Calculated properties

[SevenNet-0 (machine-learned potential)] Mo2PtAg (space group Pmm2): heat of formation = 0.05 eV per atom
[HSE06] Rb2TeBr4I2 (space group I4/m): computed band-gap energy = 2.46 eV
[LDA] HfPtSi (space group F-43m), -2% uniaxial strain along [001]: computed band-gap energy = 1.21 eV
[r2SCAN] Li2BeGeSe4 (space group I-4), cell parameters taken from Li2BeSiSe4 (remark: without LO-TO splitting): highest optical phonon frequency at Γ = 494 1/cm